Simulation summary

Within r2SCAN+U, Na5U2Cl12 (P-1) is found to have a distance between the nearest uranium and chlorine atoms of 2.68 angstrom and a distance between the nearest sodium and chlorine atoms of 2.70 angstrom.
BaPtGe (#62) was studied in DFT-r2SCAN, where its distance between the nearest platinum and germanium atoms equals 2.43 angstrom and its distance between the nearest barium and platinum atoms equals 3.31 angstrom.
LaRhPdSnAs (#129) was studied in DFT-r2SCAN, where its distance between the nearest rhodium and arsenic atoms equals 2.48 angstrom, its distance between the nearest rhodium and tin atoms equals 2.65 angstrom, its distance between the nearest palladium and tin atoms equals 2.67 angstrom and its distance between the nearest lanthanum and arsenic atoms equals 3.22 angstrom.
Fr4NaCl5 (#166) was studied in r2SCAN+rVV10, where its distance between the nearest sodium and chlorine atoms equals 3.01 angstrom and its distance between the nearest francium and chlorine atoms equals 3.49 angstrom.
Within r2SCAN+rVV10, Cd3In2F8 (#12) is found to have a distance between the nearest cadmium and fluorine atoms of 2.22 angstrom and a distance between the nearest indium and fluorine atoms of 2.37 angstrom.
Within DFT-r2SCAN, LiYb2InGe2 (#62) is found to have a distance between the nearest lithium and germanium atoms of 2.66 angstrom, a distance between the nearest indium and germanium atoms of 2.77 angstrom and a distance between the nearest ytterbium and germanium atoms of 3.03 angstrom.
Ca2IrPd3Sn4 (#115) was studied in DFT-r2SCAN, where its distance between the nearest palladium and tin atoms equals 2.61 angstrom, its distance between the nearest iridium and tin atoms equals 2.64 angstrom and its distance between the nearest calcium and palladium atoms equals 3.36 angstrom.
Pt3In4 (#166) was studied in DFT-r2SCAN, where its distance between the nearest platinum and indium atoms equals 2.69 angstrom and its distance between nearest platinum atoms equals 2.77 angstrom.